Formula  Case  Functional  Remark  ΔE_B(F 1s) + Φ(adsorbate-free surface), relative to the average over 3 F bonded to Cl in gaseous ClF₃ [eV]
adsorbate-free Al(111)  F atom (bonded to 2 Al of the surface; one of 2 alike) of reacted ClF3 (split into Cl (on Al) and 3 × F (on Al)), coverage 0.91 per nm²  PBEsol ΔSCF on r²SCAN+rVV10 geometries  not checked against measurements; other products may be lower  -3.47